Calculated properties

Within r²SCAN, AlCrO$_2$ in #166 is found to have a site magnetic moment (max.) of 2.87 Bohr magnetons, a volume magnetization μ$_{0M}$ of 0.00 T, an abs((N_↑ − N_↓)/(N_↑ + N_↓)) at E$_F$ of 0.0 % and an energy of the lowest non-ferromagnetic order relative to the ferromagnetic state of -429 meV per magnetic atom.
Within GGA-PBEsol, Fe$_4$P$_2$Zr in #136 (remark: the magnetic order is undecided) is found to have a site magnetic moment (max.) of 0.26 Bohr magnetons, a volume magnetization μ$_{0M}$ of 0.14 T, an abs((N_↑ − N_↓)/(N_↑ + N_↓)) at E$_F$ of 10 % and an energy of the lowest non-ferromagnetic order relative to the ferromagnetic state of 2 meV per magnetic atom.